First-principles data

compound  symmetry  functional  result
triclinic C26H24Cl2CoN4O8  P-1, no. 2  r²SCAN+rVV10  me* (DOS) 6.8 m0; effective conduction band density of states (300 K) 4.4e+20 cm^-3; energy of the next same-spin conduction band above the lowest conduction band 0.00 eV; ΔE from CBM to opposite-spin CBM 0.01 eV; mh* (DOS) 11 m0; effective DOS Nv (T = 300 K) 9.7e+20 cm^-3
rhombohedral gold tin arsenide Au2SnAs  R-3m, no. 166  DFT (r2SCAN)  width of the photon-energy range with hyperbolic dispersion 0.00 eV; average imaginary part of the interband relative permittivity (800–2500 nm) 62